First-principles data

MS2 run on Ca2Ni3 [P-3m1] finished: density of states within about 0.2 eV of the Fermi level = 0.766 states/eV per atom
DFT-r2SCAN run on AlCuMgNi [F-43m], cell parameters taken from MgPtNiAl finished: density of states within about 0.2 eV of the Fermi level = 0.361 states/eV per atom, mean Fermi velocity = 8.686 10⁵ m/s, largest spin moment on one atom = 0.000 μB, Drude plasma energy (mean over directions) = 7.324 eV, resistivity times mean free path, ρλ (mean over directions) = 8.216 10⁻¹⁶ Ω m²